DFT results

## InCu2Sr2 in Immm, no. 71
r2SCAN results
elastic constant (C11): 70.5 GPa
elastic constant (C12): 40.6 GPa
elastic constant (C13): 34.4 GPa
elastic constant (C22): 58.9 GPa
elastic constant (C23): 22.4 GPa
elastic constant (C33): 62.0 GPa

## CuMgPdO4 in Imma
r2SCAN+U results
field gradient Vzz (Cu): -15.6 ×10²¹ V/m²
field gradient's asymmetry (Cu): 0.09
quadrupole coupling size (Cu): 82.9 MHz
highest NQR line (Cu): 41.5 MHz
field gradient Vzz (Mg): 0.28 ×10²¹ V/m²
field gradient's asymmetry (Mg): 0.09

## AlLaBr in R-3m, no. 166
HSE06 results
theoretical band gap: 0.00 eV

## PaGdBa2O6 in C2/m, no. 12
r2SCAN results
Curie Weiss temperature: -0.99 K

## Al2Ag2MgSr in P-3m1, no. 164
r2SCAN results
remark: metallic, and in good metals electrons carry most of the heat
bulk over shear modulus: 1.68
longitudinal sound speed: 4.63 km/s
transverse sound speed: 2.67 km/s
mean sound speed: 2.96 km/s
Debye temperature: 312 K
minimum lattice thermal conductivity: 0.70 W/(m K)

## Y3Cu2Zn4 in C2/m
r2SCAN results
electrons per atom (filled shells, Y 4d): 2.5
band centre from the Fermi level (filled shells, Y 4d): -1.98 eV
electrons per atom (filled shells, Cu 3d): 9.7
band centre from the Fermi level (filled shells, Cu 3d): -3.10 eV
electrons per atom (filled shells, Zn 3d): 9.9
band centre from the Fermi level (filled shells, Zn 3d): -7.26 eV

## ZnIr3Ni4 in C2/m, no. 12
r2SCAN results
plasma frequency: 4.66 eV
rms Fermi velocity: 3.43 ×10⁵ m/s
resistivity times mean free path: 8.67 ×10⁻¹⁶ Ω m²
lowest plasma frequency: 3.63 eV
highest plasma frequency: 5.65 eV
resistivity times mean free path along best axis: 6.14 ×10⁻¹⁶ Ω m²

## KAs4O6Cl in P6/mmm
r2SCAN+SOC results
valence spin splitting: 0.00 meV
valence spin splitting coefficient α: 0.00 eV Å
conduction spin splitting: 0.00 meV
conduction spin splitting coefficient α: 0.00 eV Å

## GaPtPdLi in I-4m2, no. 119
r2SCAN results
interband ε2 (3 eV): 9.5
interband ε2 (5 eV): 5.6

## Zr8Mg in I4/mmm, no. 139
r2SCAN results
states at the Fermi level per eV per atom of its element (Zr 4d): 0.91

## C2H10Cl4CuN2 in P21/c, no. 14
r2SCAN+rVV10 results
electron mass (along c): 2.0 m_e
electron mass (along b): 2.0 m_e

## PtNi2 in Cmcm, no. 63
r2SCAN results
states at the Fermi level per eV per atom of its element (Ni 3d): 1.29
states at the Fermi level per eV per atom of its element (Pt 5d): 0.49